Computed values

rVV10 run on monoclinic C4H10N4Se2 in No. 14 finished: energy of formation = -0.12 eV per atom
LAK run on Sr2In2Bi in Cmmm (remark: doubtful: it includes the strain energy of another functional's geometry) finished: energy of formation = -0.56 eV per atom
rSCAN run on SrCu4P3 in P4/mmm (remark: doubtful: it includes the strain energy of another functional's geometry) finished: energy of formation = -0.45 eV per atom
RPA@PBEsol run on ZrRuCoGe in F-43m (remark: doubtful: it includes the strain energy of another functional's geometry) finished: energy of formation = -0.44 eV per atom
PBEsol run on orthorhombic Cs2TlPO4 in No. 44 finished: energy of formation = -2.00 eV per atom
AM05 run on orthorhombic Ga3AlN3P in No. 44, Cm ordered phase, 42% dissimilar pairs (remark: doubtful: it includes the strain energy of another functional's geometry) finished: energy of formation = -0.53 eV per atom
LDA run on trigonal LaCu3Sb2 in No. 164 (remark: doubtful: it includes the strain energy of another functional's geometry) finished: energy of formation = -0.36 eV per atom
rev-vdW-DF2 run on trigonal CoWS2Se2 in No. 164 finished: energy of formation = -0.40 eV per atom
r2SCAN run on tetragonal Ir4AuSn5 in No. 123 (remark: doubtful: it includes the strain energy of another functional's geometry) finished: energy of formation = 0.13 eV per atom
r2SCAN+rVV10 run on triclinic ordered LiAl0.25Ga0.75O2 in No. 1 (remark: doubtful: it includes the strain energy of another functional's geometry) finished: energy of formation = -2.46 eV per atom
AM05 run on tetragonal FeRh4CuGa2 in No. 123 (remark: doubtful: it includes the strain energy of another functional's geometry) finished: energy of formation = -0.42 eV per atom
PET-OMAD-S (machine-learned potential) run on monoclinic YGe2 in No. 12 finished: energy of formation = -0.62 eV per atom
r2SCAN run on trigonal GeZnSi2O6 in No. 156 finished: energy of formation = -1.67 eV per atom
AM05 run on rhombohedral RuCo3GeSi3 in No. 146 (remark: doubtful: it includes the strain energy of another functional's geometry) finished: energy of formation = -0.59 eV per atom
MACE-MPA-0 (machine-learned potential) run on trigonal ordered PbSe0.5Te0.5 in No. 156 finished: energy of formation = -0.38 eV per atom
r2SCAN run on PtNiSi in P4/nmm finished: energy of formation = -0.66 eV per atom